{"formula": "Mg₂As₂S₄BrCl", "sg": "Cm", "xc": "DFT-PBEsol", "polycrystalline transverse sound velocity [km s⁻¹]": 2.595, "Debye temperature from elastic constants [K]": 309.1}
{"formula": "beta-WB", "sg": "Cmcm", "lab value": "WB (I41/amd): Debye temperature 391 K (calorimetric, low-temperature specific heat)", "xc": "DFT-r2SCAN", "polycrystalline transverse sound velocity [km s⁻¹]": 3.657, "Debye temperature from elastic constants [K]": 554.7}
{"formula": "NbW3", "sg": "Immm", "xc": "DFT-PBEsol", "polycrystalline transverse sound velocity [km s⁻¹]": 2.782, "Debye temperature from elastic constants [K]": 366.9}
{"formula": "LaGaTe₂", "sg": "Pmc2₁", "xc": "HISS", "polycrystalline transverse sound velocity [km s⁻¹]": 2.305, "Debye temperature from elastic constants [K]": 246.4}
{"formula": "MgZn₃SeS₂Te", "sg": "Amm2", "xc": "DFT-PBEsol", "polycrystalline transverse sound velocity [km s⁻¹]": 2.357, "Debye temperature from elastic constants [K]": 276.6}
{"formula": "Pb2Sn2SeSTe2", "sg": "Pm", "xc": "PET-MAD-S 1.6 (machine-learned potential)", "polycrystalline transverse sound velocity [km s⁻¹]": 1.526, "Debye temperature from elastic constants [K]": 160.4}
{"formula": "Zn₃CdSSe₂Te", "sg": "Pm", "xc": "PET-OMat-S+D3(BJ) (machine-learned potential)", "polycrystalline transverse sound velocity [km s⁻¹]": 2.006, "Debye temperature from elastic constants [K]": 230.1}
{"formula": "Cs₃RbHFBr₂", "sg": "Pm", "xc": "DFT-PBEsol", "polycrystalline transverse sound velocity [km s⁻¹]": 1.081, "Debye temperature from elastic constants [K]": 110.2}
{"formula": "Cd₂HgZnTeSe₂S", "sg": "Pm", "xc": "SevenNet-l3i5 (machine-learned potential)", "polycrystalline transverse sound velocity [km s⁻¹]": 1.589, "Debye temperature from elastic constants [K]": 173.5}
{"formula": "CdHg2ZnTe4", "sg": "Amm2", "xc": "PET-OMat-S (machine-learned potential)", "polycrystalline transverse sound velocity [km s⁻¹]": 1.506, "Debye temperature from elastic constants [K]": 153.6}
{"formula": "CsNaLiTaS₄", "sg": "I-4", "xc": "PET-MAD-S 1.6 (machine-learned potential)", "polycrystalline transverse sound velocity [km s⁻¹]": 1.709, "Debye temperature from elastic constants [K]": 188.1}
{"formula": "Ag₂CdGeTe₂Se₂", "sg": "C2", "xc": "DFT-PBEsol", "polycrystalline transverse sound velocity [km s⁻¹]": 1.547, "Debye temperature from elastic constants [K]": 170.3}
{"formula": "BaSr₂CaSe₄", "sg": "P2/m", "xc": "rev-vdW-DF2", "polycrystalline transverse sound velocity [km s⁻¹]": 2.536, "Debye temperature from elastic constants [K]": 265.1}
{"formula": "BaCa₂I₅Br", "sg": "Cm", "xc": "DFT-PBEsol", "polycrystalline transverse sound velocity [km s⁻¹]": 1.185, "Debye temperature from elastic constants [K]": 113.5}
{"formula": "NbW₃Mo₆", "sg": "Amm2", "xc": "PET-OMat-S (machine-learned potential)", "polycrystalline transverse sound velocity [km s⁻¹]": 3.066, "Debye temperature from elastic constants [K]": 403.6}
{"formula": "LaYSe₃", "sg": "Fdd2", "xc": "PET-OMAD-S (machine-learned potential)", "polycrystalline transverse sound velocity [km s⁻¹]": 1.738, "Debye temperature from elastic constants [K]": 184.1}